Computed values

## Si (silicon), defect pair of a substitutional gold dopant and a vanadium interstitial defect, charge +2, spin 1, about C2v symmetry, nucleus: Si with 4 Si at 2.35 to 2.36 Å, 4.8 Å from the atom with the most spin, mean of 2 alike
HSE06 results
remark: the isotropic part lacks core polarization
²⁹Si HFC Axx (principal value of smallest magnitude): -7.69 MHz
²⁹Si hyperfine parameter A2 (principal values ordered by magnitude): -10.2 MHz
largest-magnitude principal component of A(²⁹Si): -11.2 MHz

## 4H-silicon carbide, defect pair of a sulfur-on-carbon substitution and a vanadium-on-silicon substitution, 4H polytype, charge +2, spin 1/2, on the quasi-cubic site of C and the quasi-cubic site of Si, about Cs symmetry, nucleus: Si with 4 C at 1.86 to 1.93 Å, 2.67 Å from the atom with the most spin, mean of 2 alike
HSE06 results
remark: the isotropic part lacks core polarization
²⁹Si HFC Axx (principal value of smallest magnitude): -27.3 MHz
²⁹Si hyperfine parameter A2 (principal values ordered by magnitude): -28.4 MHz
largest-magnitude principal component of A(²⁹Si): -31.8 MHz

## beta-silicon nitride (P63/m, no. 176), defect pair of a boron-on-silicon substitution and a germanium-on-silicon substitution, charge 0, spin 1/2, about Cs symmetry, nucleus: Si with 4 N at 1.72 to 1.74 Å, 3.5 Å from the atom with the most spin, mean of 2 alike
HSE06 results
remark: the isotropic part lacks core polarization
²⁹Si HFC Axx (principal value of smallest magnitude): 3.03 MHz
²⁹Si hyperfine parameter A2 (principal values ordered by magnitude): 4.19 MHz
largest-magnitude principal component of A(²⁹Si): 4.30 MHz

## zinc-blende SiGe (F-43m), Cd on Si's site, an ordered alloy, charge 0, spin 1, about C3v symmetry, nucleus: Si with 4 Ge at 2.40 Å, 5.96 Å from the atom with the most spin, mean of 6 alike
HSE06 results
remark: the ground state is unsure; probably depends on the cell's size; the isotropic part lacks core polarization
²⁹Si HFC Axx (principal value of smallest magnitude): -1.27 MHz
²⁹Si hyperfine parameter A2 (principal values ordered by magnitude): -1.46 MHz
largest-magnitude principal component of A(²⁹Si): -5.16 MHz